[GGA-PBEsol] tetragonal CuHf₂As₃ (P4̄m2, tetragonal), on the lattice of CuHf2Sb3 (remark: without LO-TO splitting): top optical phonon = 157 cm⁻¹
[SevenNet-0+D3(BJ) (machine-learned potential)] orthorhombic Li₂H₆SO₃ (Amm2, orthorhombic) (remark: doubtful: the cell and its end members may not have kept one structure): energy of mixing from LiH3O2 and LiH3S2 in the C2/m structure = 10.94 meV/atom